{"compound": "CoCr2Pb", "space_group": "Fm-3m", "system": "same cell size and shape as Cr2CoGa", "method": "DFT (PBE)", "avg. Fermi velocity vF [10⁵ m/s]": 2.068}
{"compound": "K2Ti2MnO7", "space_group": "P21212", "method": "PBE+U", "volume per atom [Å³/atom]": 17.6}
{"compound": "GePb4Sn3", "space_group": "P2", "system": "+2% strain along the [001] axis, no transverse cell relaxation", "method": "DFT (r2SCAN)", "average nearest-neighbour interatomic distance [Å]": 2.825, "shortest Pb nearest-neighbour distance [Å]": 2.806, "longest Pb–X distance (X = first-shell neighbor) [Å]": 2.990}
{"compound": "413 MAX phase AlN3Ti4", "system": "biaxial ε∥ = +2%, (0001) plane", "method": "GFN1-xTB (tight binding)", "strain energy per atom [meV/atom]": 9.051, "average in-plane normal stress (+ tensile, − compressive) [GPa]": 6.705}